Formula	Space group	Theory	Reflectance at 450 nm [%]	Reflectance at 550 nm [%]	Reflectance at 633 nm [%]	Reflectance at 650 nm [%]
Ta2NbZn	P21/m	r2SCAN	50	52	58	59
Sr2Ni2Zn	C2/c	r2SCAN	47	53	57	57
Pt8Zn	I4/mmm	r2SCAN	65	71	73	74
TiNbAlC	P63mc	r2SCAN	47	42	46	47
Sr2MgSbO6	Fm-3m	r2SCAN	5	3	1	1
Y2Ni2B2CN	P4mm	r2SCAN	43	42	44	45
Sr2Au3Al	Fmmm	r2SCAN	58	58	57	58
CaAuZn4	Cmcm	r2SCAN	74	82	82	82
NaAu2Ga4	Pnma	r2SCAN	64	64	67	68
La10Sn4O3	I4/mmm	r2SCAN	43	46	49	49
AgZnGa2	P4/mmm	r2SCAN	84	81	76	77
Y2MgMnC	P4/mmm	r2SCAN	43	41	41	41
Zr6GaSn2	P-62m	r2SCAN	44	40	57	59
Ba2Mg6CuZn	Fm-3m	r2SCAN	60	57	56	56
Y5Pd4Ge6	Immm	r2SCAN	46	47	47	47
TiSb	P213	r2SCAN	45	46	49	49